Calculated properties

[evGW0@r²SCAN] C3H5N9 (P-1), -3% biaxial strain in the (001) plane: calculated direct band gap = 6.922 eV